Simulation summary

According to r2SCAN shifted to the HSE06 gap, CdSbS2Br [C2/m] has a calculated optical absorption onset relative to E_g of 0.41 eV, an optical absorption edge at 10 μm⁻¹ (direct transitions only) of 3.05 eV, an absorption coefficient at 589 nm from direct transitions of 0.00 per μm and a photovoltaic efficiency limit of a 0.5 μm film from direct optical transitions of 9.4 %.